We ran r²SCAN on InCu2Sr2 (#71) and found that its θD from the mean sound velocity is 219.6 K. We ran PBEsol on InTi (#123) and found that its θD from the mean sound velocity is 367.6 K. We ran PBEsol on Al4Cu2AgIr (#35) and found that its θD from the mean sound velocity is 357.9 K. When InScTeS5 (#1) is calculated with HSE06, the θD from the mean sound velocity is 187.2 K.